{"compound": "amorphous InGaO_x (In/Ga = 1/5)", "system": "Ga atom (bonded to 5 O; 2.55 Å from the defect) at interstitial H (charge -1; as a hydroxyl; nearest metals Ga at 2.6 Å, Ga at 2.6 Å, Ga at 2.7 Å, Ga at 2.8 Å and Ga at 2.8 Å)", "method": "HSE06 on r2SCAN geometries", "remark": "such values missed their lab check; a learned potential made the glass; metals trap two of the electrons, and in HSE06 such forms are almost never as stable as charge +1; includes a lasting rearrangement of the glass", "⁷¹Ga NMR quadrupolar coupling parameter C_Q [MHz]": 11.7}
{"compound": "t-phase HfO2 (P42/nmc) with 6.25% Nd (cation-site basis) and 1.56% compensating O vacancies (O-site basis)", "system": "in-plane lattice fixed to the polar phase's (111) plane at +2% biaxial strain, most stable orientation of this phase, one Hf30Nd2O63 special quasirandom structure", "method": "LDA", "remark": "the same calculation in r2SCAN+rVV10 missed its lab check; the tetragonal cell is distorted, and is tetragonal only on average", "average clamped static dielectric constant": 29.4, "zero-frequency out-of-plane permittivity, strain-clamped, with the fourfold axis roughly 55° from the film normal": 23.8, "lowest eigenvalue of the clamped static dielectric tensor": 22.3, "intermediate principal low-frequency dielectric constant at constant strain, ionic plus electronic": 28.5, "maximum principal static dielectric constant, strain-clamped": 37.6}